Computed values

Task: estimate the PBEsol result for MgCd2Zn2S5 [Imm2] ((001) in-plane biaxial strain of +1%) (remark: without LO-TO splitting).
Answer: maximum zone-center phonon frequency (no LO-TO splitting) 377 1/cm

Q: What does PBEsol give for Pb3Ga2O6 [I4/mmm] (remark: without LO-TO splitting)?
A: The maximum zone-center phonon frequency (no LO-TO splitting) is 567 1/cm.

Task: estimate the HSE06 result for InAsO2 [R-3m] (in the unit cell of InScO2) (remark: without LO-TO splitting).
Answer: maximum zone-center phonon frequency (no LO-TO splitting) 578 1/cm

Task: estimate the rev-vdW-DF2 result for Cd2ZnSeTe2 [I-4m2] (remark: without LO-TO splitting).
Answer: maximum zone-center phonon frequency (no LO-TO splitting) 170 1/cm

Q: What does PET-OMAD-S (machine-learned potential) give for Sc3Sb2Se [Immm] (uniaxial [100] strain of -3.6%) (remark: without LO-TO splitting)?
A: The maximum zone-center phonon frequency (no LO-TO splitting) is 253 1/cm.

Q: What does r²SCAN give for Al4GaN5 [Immm] (remark: without LO-TO splitting)?
A: The maximum zone-center phonon frequency (no LO-TO splitting) is 801 1/cm.

Q: What does r²SCAN give for Pt5In [P-62m] (-0.8% biaxial strain in the (0001) plane) (remark: without LO-TO splitting)?
A: The maximum zone-center phonon frequency (no LO-TO splitting) is 175 1/cm.

Q: What does PBEsol give for AgNi2Cu3 [P6/mmm] (remark: without LO-TO splitting)?
A: The maximum zone-center phonon frequency (no LO-TO splitting) is 378 1/cm.

Task: estimate the MACE-MPA-0 (machine-learned potential) result for Ba10CaLa [I4/mmm] ((100) in-plane biaxial strain of +1%) (remark: without LO-TO splitting).
Answer: maximum zone-center phonon frequency (no LO-TO splitting) 109 1/cm

Q: What does r²SCAN give for NiGe [P4/nmm] ((110) in-plane biaxial strain of -1.5%) (remark: without LO-TO splitting)?
A: The maximum zone-center phonon frequency (no LO-TO splitting) is 312 1/cm.

Q: What does PBEsol give for MgZnO2 [R3m] (-4.5% uniaxial strain along [11-20]) (remark: without LO-TO splitting)?
A: The maximum zone-center phonon frequency (no LO-TO splitting) is 558 1/cm.

Q: What does HSE06+D3(BJ) give for BiRhI6 [C2] (uniaxial [100] strain of -1.5%) (remark: without LO-TO splitting)?
A: The maximum zone-center phonon frequency (no LO-TO splitting) is 216 1/cm.